Computed values

At the LDA level, ordered In₀.₅Ga₀.₅As (Cm) (-0.8% uniaxial strain along [010]) shows a volume of 24.7 Å³/atom.
At the PBE level, YScN2 (Cm) shows a volume of 13.2 Å³/atom.
At the MACE-MPA-0 (machine-learned potential) level, SnGeO3 (Cm) shows a volume of 14.7 Å³/atom.
According to MACE-MPA-0 (machine-learned potential), niobium vanadium oxide (NbVO₅) (Cm) (+1.2% biaxial strain in the (010) plane) has a volume of 13.9 Å³/atom.